1. Al2LaPtGa (#107): PBEsol (ρλ)_ab 13.42 10⁻¹⁶ Ω m², c-axis resistivity scaling figure of merit (ρ0λ) 21.31 10⁻¹⁶ Ω m², Poisson's ratio from the Hill-averaged bulk and shear moduli 0.289, speed of sound (longitudinal, polycrystalline) 4.641 km/s, polycrystalline shear wave velocity 2.528 km/s, Debye characteristic temperature from elastic data 310.9 K
2. TiCo2Ga (#225), +4.5% (001) biaxial strain: PBEsol+DMFT calculated band gap Eg 0.00 eV
3. TiRh2In (#225): HSE06 near-Fermi-level density of states (DOS, window half-width ≈ 0.2 eV) 0.608 states/eV per atom, mean Fermi speed 3.732 10⁵ m/s
4. LiTiRhPb (#216), under an applied pressure of 5 GPa: PBEsol+DMFT maximum long-time d-shell magnetic moment in the paramagnetic phase 0.027 μ_B, largest instantaneous d-shell magnetic moment 1.637 μ_B
5. As2TlO4F (#12): B3PW91 calculated lowest direct band-gap energy E_dir 2.693 eV
6. Rb2InGaH4 (#38): LDA volume per atom 19.8 A^3/atom
7. Sc3Pd2Zn (#123): r2SCAN isotropically averaged Drude plasma energy 4.992 eV, intraband plasma energy for polarisation parallel to the basal plane 5.573 eV, c-axis Drude plasma frequency 3.554 eV, orientationally averaged ρλ figure of merit 10.99 10⁻¹⁶ Ω m², (ρλ)_ab 8.973 10⁻¹⁶ Ω m², c-axis resistivity scaling figure of merit (ρ0λ) 19.92 10⁻¹⁶ Ω m²
8. SnGe3S8 (#1): PBEsol calculated band gap Eg 1.89 eV
9. SiGe9 (#119), +1.6% [110] uniaxial strain: PET-OMAD-S (machine-learned potential) lowest zone-centre optic mode frequency (negative when imaginary) 60.18 cm^-1
10. In3Al2PSb4 (#160): r2SCAN (remark: without LO-TO splitting) highest phonon wavenumber at q = 0 (without LO–TO splitting) 415 cm^-1
11. ZrRuTe (#216), +0.8% [111] uniaxial strain: N12 energy relative to the unstrained structure 0.699 meV per atom, tension-positive uniaxial stress 1.449 GPa
12. LaYAgZn (#216): AM05 E_f -0.22 eV per atom